Within HSE06 hybrid DFT, a (010) slab of monoclinic Ru₅Rh (Cm, no. 8) (thickness t = 5.4 Å) is found to have a theoretical E_g of 0.00 eV. Neutral V_{Pd} in rhombohedral Ba₂Pd₆SiP (R3̄m, no. 166) (30-atom supercell, referenced to the pure elements) was studied in DFT (PBEsol), where its defect formation energy equals 1.19 eV. The (0001) surface of Fe2Co3 (R-3m) (8.1 Å film) was studied in SevenNet-l3i5 (machine-learned potential), where its surface formation energy equals 2.45 J m-2. Within DFT (PBEsol), Bi_{Ti} in B11 TiAu (substituted fraction x = 1/16) is found to have an electronic DOS in a window of about ±0.4 eV centered on the Fermi energy of 0.592 states/eV per atom. Ni_{Si} in hexagonal Y₃FeAl₃Si₂ (P6̄2m, no. 189) (substituted fraction x = 1/6) was studied in DFT (PBEsol), where its electronic DOS in a window of about ±0.4 eV centered on the Fermi energy equals 0.627 states/eV per atom. TaRh2Ni (I4/mmm) was studied in mBEEF, where its electronic DOS in a window of about ±0.2 eV centered on the Fermi energy equals 1.031 states/eV per atom and its mean Fermi speed equals 3.060 10⁵ m/s. monoclinic Cu₂CdSiSe₃Te (Cm, no. 8) was studied in DFT (PBEsol), where its bulk modulus K equals 66 GPa. A (112̄0) slab of rhombohedral Ti₄C₃Bi (R3̄m, no. 166) (thickness t = 7.9 Å) was studied in HSE06 hybrid DFT, where its electronic DOS in a window of about ±0.2 eV centered on the Fermi energy equals 0.414 states/eV per atom. Within v2-sregTM, C substituting for B in Mg2B (P-3m1) (1 in 18) is found to have an electronic DOS in a window of about ±0.4 eV centered on the Fermi energy of 0.298 states/eV per atom. Within vdW-DF-cx, Rb_{Ba} in rhombohedral Ba₃SrAs (R3̄m, no. 166) (substituted fraction x = 1/21) (remark: doubtful: it includes the strain energy of another functional's geometry) is found to have a substitutional energy of 0.48 eV. monoclinic Co₄Ge₆SnSi (Cm, no. 8) was studied in PET-OMat-S (machine-learned potential), where its ΔE_f equals -0.13 eV/atom. Bi_{As} in monoclinic Sb₃AsSe₆ (P2₁/m, no. 11) (substituted fraction x = 1/4) was studied in DFT-LDA, where its theoretical energy gap between occupied and unoccupied states equals 0.087 eV. Mg2Cd3Hg3Se2Te6 (P1) was studied in GAM, where its theoretical E_g equals 0.31 eV. Within r2SCAN+SOC, Ba substituting for Nb in Nb (Im-3m) (12.5% Ba) is found to have an electronic DOS in a window of about ±0.4 eV centered on the Fermi energy of 1.183 states/eV per atom. Ge substituting for Pd in MnP-type PdSi (Pnma) (1 in 16) was studied in PET-MAD-S 1.6 (machine-learned potential), where its substitutional energy equals 3.03 eV. Within DFT (PBEsol), neutral Nᵢ in monoclinic Hf₃Zr₃Ti₂N₈ (Cm, no. 8) (48-atom supercell, referenced to the pure elements) is found to have a defect formation energy of 2.87 eV. Hg3Zn5S6Se2 (P3m1) was studied in HISS, where its theoretical maximum gap around the Fermi energy equals 1.020 eV and its theoretical energy gap between occupied and unoccupied states equals 1.020 eV. Within r2SCAN meta-GGA, the (101) surface of PdAgSn4 (P4/mmm) (15.1 Å film) is found to have an average distance from each atom to its closest neighbor of 2.800 Å, a slab thickness between the outermost nuclei of 13.35 Å and a separation of the closest pair of atoms of 2.717 Å. Within DFT (PBEsol), RbScGeBr6 (P312) is found to have a bulk modulus K of 13 GPa. Within PET-OMat-S+D3(BJ) (machine-learned potential), monoclinic Pt₄Ag₂Se₅S (Cm, no. 8) is found to have a ΔE_f of -0.29 eV/atom. Within DFT (PBEsol), orthorhombic Nb₈Cu (Fmmm, no. 69) is found to have an electronic DOS in a window of about ±0.4 eV centered on the Fermi energy of 1.035 states/eV per atom. Within vdW-DF2, a (110) slab of tetragonal Sr₃PbTe₄ (P4/mmm, no. 123) (thickness t = 6.6 Å) is found to have a VBM depth below vacuum of 4.96 eV. Ir_{Ru} in tetragonal MgSc₃Ru₂ (P4/mmm, no. 123) (substituted fraction x = 1/8) was studied in r2SCAN+rVV10, where its substitutional energy equals -1.10 eV. A freestanding sheet of monoclinic magnesium metagermanate (P2₁/m, no. 11) (1L) was studied in r2SCAN+D3(BJ), where its conduction band minimum below the vacuum level equals 3.80 eV.